Computed values

TiSnBa2O6 in Fm-3m (under uniaxial strain of -4.5% in the [110] direction, other dimensions fixed) was studied in GW (G0W0@PBE), where its computed smallest direct gap equals 4.984 eV.